First-principles data

Compound; Space group; System; Theory; Result
trigonal WMo3Te2Se6; P3m1; conduction-band electrons; HSE06 + SOC; "Seebeck coefficient α for a doping density of 1e+18/cm³ at 600 K -598 μV K⁻¹; Seebeck coefficient α for a doping density of 1e+19/cm³ at 600 K -404 μV K⁻¹; Seebeck coefficient α for a doping density of 1e+20/cm³ at 600 K -216 μV K⁻¹; Seebeck coefficient α for a doping density of 1e+21/cm³ at 600 K -93 μV K⁻¹"
triclinic ZnInGaTe2Se2; P1; holes; HSE06 + SOC; "Seebeck coefficient α for a doping density of 1e+18/cm³ at 600 K 582 μV K⁻¹; Seebeck coefficient α for a doping density of 1e+19/cm³ at 600 K 386 μV K⁻¹; Seebeck coefficient α for a doping density of 1e+20/cm³ at 600 K 211 μV K⁻¹; Seebeck coefficient α for a doping density of 1e+21/cm³ at 600 K 90 μV K⁻¹"
monoclinic YAg2SbS4; P2/m; conduction-band electrons; HSE06 + SOC; "Seebeck coefficient α for a doping density of 1e+18/cm³ at 600 K -508 μV K⁻¹; Seebeck coefficient α for a doping density of 1e+19/cm³ at 600 K -315 μV K⁻¹; Seebeck coefficient α for a doping density of 1e+20/cm³ at 600 K -155 μV K⁻¹; Seebeck coefficient α for a doping density of 1e+21/cm³ at 600 K -69 μV K⁻¹"
rhombohedral CaBi2HfO6; R3; conduction-band electrons; r2SCAN + SOC; "Seebeck coefficient α for a doping density of 1e+18/cm³ at 600 K -663 μV K⁻¹; Seebeck coefficient α for a doping density of 1e+19/cm³ at 600 K -465 μV K⁻¹; Seebeck coefficient α for a doping density of 1e+20/cm³ at 600 K -270 μV K⁻¹; Seebeck coefficient α for a doping density of 1e+21/cm³ at 600 K -96 μV K⁻¹"
rhombohedral Bi2MgTe4; R-3m; conduction-band electrons; HSE06 + SOC; "Seebeck coefficient α for a doping density of 1e+18/cm³ at 600 K -154 μV K⁻¹; Seebeck coefficient α for a doping density of 1e+19/cm³ at 600 K -173 μV K⁻¹; Seebeck coefficient α for a doping density of 1e+20/cm³ at 600 K -89 μV K⁻¹"
orthorhombic PtSiS; Pca2_1; holes; HSE06 + SOC; "Seebeck coefficient α for a doping density of 1e+18/cm³ at 600 K 661 μV K⁻¹; Seebeck coefficient α for a doping density of 1e+19/cm³ at 600 K 464 μV K⁻¹; Seebeck coefficient α for a doping density of 1e+20/cm³ at 600 K 275 μV K⁻¹; Seebeck coefficient α for a doping density of 1e+21/cm³ at 600 K 116 μV K⁻¹"
monoclinic YInS3; P2_1/m; conduction-band electrons; HSE06 + SOC; "Seebeck coefficient α for a doping density of 1e+18/cm³ at 600 K -567 μV K⁻¹; Seebeck coefficient α for a doping density of 1e+19/cm³ at 600 K -370 μV K⁻¹; Seebeck coefficient α for a doping density of 1e+20/cm³ at 600 K -184 μV K⁻¹; Seebeck coefficient α for a doping density of 1e+21/cm³ at 600 K -61 μV K⁻¹"
m-HfO2; -; holes; r2SCAN + SOC; "Seebeck coefficient α for a doping density of 1e+18/cm³ at 600 K 754 μV K⁻¹; Seebeck coefficient α for a doping density of 1e+19/cm³ at 600 K 556 μV K⁻¹; Seebeck coefficient α for a doping density of 1e+20/cm³ at 600 K 358 μV K⁻¹; Seebeck coefficient α for a doping density of 1e+21/cm³ at 600 K 163 μV K⁻¹"